| compound | symmetry | case | method | remark | result |
|---|---|---|---|---|---|
| D019 Ir3W (10-11) | No. 194 | WIr-terminated, with 2 Ir beneath | DFT-r2SCAN | - | specific surface energy 3.35 J/m² |
| Pt3Ni (0001) | No. 194 | Pt3Ni-terminated, with Pt3Ni beneath | DFT-r2SCAN | - | displacement of surface nickel atoms away from the middle of the slab -0.03 Å; displacement of surface platinum atoms away from the middle of the slab -0.01 Å |
| hexagonal perovskite VBaS3 (10-11) | - | terminated by a half layer of S, with V beneath | DFT-r2SCAN | - | work function 5.73 eV |
| ordered Mg0.75Zn0.25Se | No. 215 | self-localized electron | r2SCAN+rVV10 | no self-trapped carrier was found | self-trapping energy 0.00 eV |
| AsSF | No. 11 | F vacancy defect | r2SCAN+rVV10 with HSE06 band edges | further charges may be stable | E(+1/0) - E_VBM 1.23 eV; E_CBM - E(+1/0) 2.22 eV; E(0/-1) - E_VBM 2.30 eV; E_CBM - E(0/-1) 1.15 eV |
| Ir7Sc4Si6 (211) | No. 229 | terminated by 2 Sc, with Si beneath | DFT-r2SCAN | - | work function 3.65 eV |
| IrCaF6 | No. 12 | - | r2SCAN+rVV10 | - | Ir–F nearest-neighbor distance 1.91 Å; Ca–F nearest-neighbor distance 2.23 Å |
| Ca3SeS2 (10-12) | No. 164 | Ca3SeS2-terminated, with Ca3SeS2 beneath, from the bulk band edges | DFT-HSE06 | - | electron affinity χ 2.09 eV |